Calculated properties

When Ta2TiC3 (P4/nmm) is calculated with PET-OMat-S (machine-learned potential), the formation enthalpy is -0.8 eV atom⁻¹.
We ran DFT-HSE06 on KScS₂ (P3̄m1) and found that its formation enthalpy is -1.9 eV atom⁻¹.
We ran r2SCAN+rVV10 on PbCdSn₂Te₄ (Pmmm) and found that its formation enthalpy is -0.4 eV atom⁻¹.
We ran DFT (LDA) on AgAuZnGeSe₄ (I4̄) and found that its formation enthalpy is -0.2 eV atom⁻¹.